Computed values

r2SCAN gives a Zn atom (neighbours O at 1.90, 1.95, 2.03 and 2.05 Å; nearest metal In at 2.97 Å; 2.39 Å from the defect) at interstitial H (charge +1; as a hydroxyl; nearest metals Zn at 2.4 Å, Zn at 2.4 Å, In at 2.5 Å, Ga at 2.6 Å and Ga at 2.9 Å) in amorphous InGaZnO4 (cooled at 3 K/ps) (remark: not checked against measurements; a learned potential made the glass; includes a lasting rearrangement of the glass; without the cell's charged background, about 0.2 eV higher per unit of positive charge; with the core hole its sign may differ) an initial-state Zn 1s binding-energy shift (relative to its element's mean in the defect-free film) of -0.11 eV and an initial-state Zn 1s binding-energy shift (relative to the same atom without the defect) of 0.18 eV.